DFT results

Q: What does rev-vdW-DF2//r2SCAN+rVV10 give for the reaction [C2F3O2]* + Ru(tmm)(CO)3 → [C2F3O2]Ru(tmm)(CO)2* + CO (Ru(tmm)(CO)3 = tricarbonyl(trimethylenemethane)ruthenium) at a full inhibitor layer of CF3COOH (bound by CF3COOH + OH* → C2O2F3* + H2O; 3.4 per nm²) on amorphous SiO₂ with 4.1 OH/nm² (1.45 nm² cell) (remark: not checked against measurements; an unconfirmed saddle; one patch of a glass that a learned potential made; the slab has a lower form)?
A: The ΔE‡ relative to the separated reactants is 1.39 eV and the ΔE‡ (from the adsorbed state) is 1.89 eV.

Task: estimate the HSE06 ΔSCF on r2SCAN geometries result for an In atom (with a share of the trapped electrons; neighbours O at 2.16, 2.18, 2.18 and 2.25 Å; nearest metal In at 2.89 Å; 2.48 Å from the defect) at an O vacancy holding one H (charge -1; as H on metal; the missing O was bonded to 1 In and 2 Ga; nearest metals Ga at 1.7 Å, Ga at 1.8 Å, In at 2.5 Å, Ga at 3.4 Å and Zn at 3.4 Å) in a-InGaZnO₄ (cooling rate 270 K/ps) (remark: not checked against measurements; a learned potential made the glass; metals trap two of the electrons, and in HSE06 such forms are almost never as stable as charge +1; includes a lasting rearrangement of the glass; without the cell's charged background, about 0.2 eV higher per unit of positive charge).
Answer: EB(In 3d) − ⟨EB(In 3d, defect-free film)⟩ 0.28 eV

Q: What does HSE06-D3(BJ)//r2SCAN+rVV10 give for the reaction O-H* + HfCp(NMe2)3 → O-Hf(C5H5)(NMe2)2* + HNMe2 (HfCp(NMe2)3 = (cyclopentadienyl)tris(dimethylamido)hafnium) at a full inhibitor layer of methanesulfonic acid (bound by MeSO3H + OH* → CH3SO3* + H2O; 4.2 per nm²), less one molecule per cell, on amorphous HfO2 with 6.7 OH per nm² (1.19 nm² cell) (remark: not checked against measurements; a spectator ligand has slipped on or left its metal; an unconfirmed saddle; one patch of a glass that a learned potential made; the reference layer relaxed to a lower form)?
A: The ΔE‡ relative to the separated reactants is 0.65 eV, the ΔE‡ (from the adsorbed state) is 1.70 eV and the transition-state destabilization by the inhibitor (positive if raised), inhibited minus uninhibited surface at their respective best sites is 2.40 eV.

Task: estimate the HSE06-D3(BJ)//r2SCAN+rVV10 result for the reaction Si2H6(g) → Si2H5* + H* (dissociative adsorption) at the two atoms of the upper terrace's last dimer (bare Si and bare Si) on clean silicon (001) 2×1 surface with SB steps of the rebonded type (4.73 nm² cell) (remark: not checked against measurements; the steps were kept buckled, though a level form with spins is lower in some methods).
Answer: ΔE_ads before reaction (negative if bound) -0.83 eV and reaction energy from separated reactants to product -2.55 eV

Task: estimate the harmonic transition-state theory on r2SCAN+rVV10//rev-vdW-DF2 result for the elementary step SiBr₂Cl₂* → SiBrCl₂* + Br* over the silicon-terminated (021) facet of C49-phase TiSi₂ (axis convention a < c < b) (remark: the same calculation in rev-vdW-DF2 missed its lab check on barriers; the saddle is mainly another motion than the bond's breaking).
Answer: log₁₀ of the forward rate constant kf (s⁻¹) at 200 °C 6.3, log₁₀ of the forward rate constant kf (s⁻¹) at 300 °C 7.4, log₁₀ of the forward rate constant kf (s⁻¹) at 400 °C 8.2, log₁₀(k_−1/s⁻¹), reverse step, per site with θ = 1 for each reacting adsorbate, T = 300 °C -5.4 and log10 of the probability of reaction per surface impingement from the gas at 300 °C -6.3